According to r²SCAN, TiP (P63/mmc) has a Drude plasma energy ħΩ_p of 2.80 eV, a Fermi velocity vF (rms) of 3.44 ×10⁵ m/s, a resistivity–mean free path product (ρλ) of 23.2 ×10⁻¹⁶ Ω m², a lowest plasma frequency ωp of 2.29 eV, a plasma frequency along the direction where it is highest of 3.03 eV and a resistivity scaling figure of merit ρλ for the best axis of 21.3 ×10⁻¹⁶ Ω m².
At the r2SCAN+rVV10 level, barium palladium thallium bromide (Ba6Pd2TlBr3) (C2/m) shows a number of electrons in occupied 6p states per Tl atom of 3.3, a band center ε_6p − EF of occupied Tl states of -0.51 eV, a number of electrons in occupied 4p states per Br atom of 5.8 and a band center ε_4p − EF of occupied Br states of -5.47 eV.
According to r2SCAN+U, MgMnV(PO4)2F2 (P1) has an electron density-of-states effective mass of 21 m0, an effective DOS Nc (T = 300 K) of 2.5e+21 cm^-3, an energy separation to the next conduction band of the same spin of 0.08 eV, an effective hole mass of 4.4 m0, a valence band DOS mass of 6.4 m0 and a VB effective density of states at room temperature of 4.1e+20 cm^-3.
According to r²SCAN, the Ni-Rh-Pt compound Ni2Rh9Pt (P4/mmm) has an electronic DOS at the Fermi energy of 1.11 per eV per atom.